Simulation summary

r2SCAN run on Zr2N2S (P-3m1) finished: mean longitudinal polar phonon = 65 meV